Calculated properties

crystal  symmetry  method  remark  result  experiment
MnAlZrO5  Cmc21  r2SCAN+U  the magnetic order is undecided  net magnetization 0.50 Bohr magnetons per atom  -
GeRuO3  R-3  DFT-r2SCAN  -  V/N 10.3 Å³/atom  -
Ni3PdSb3  P-3m1  r2SCAN+rVV10  -  formation energy from the elements -0.21 eV/atom  -
iron diselenide  P-3m1  r2SCAN+rVV10  -  ρ 6.07 g/cc; atomization energy per atom 3.69 eV/atom; density of states at the Fermi level 0.629 per eV per atom  FeSe2 (ferroselite, Pnnm): density = 7.134 g/cm³ (298 K, X-ray cell volume)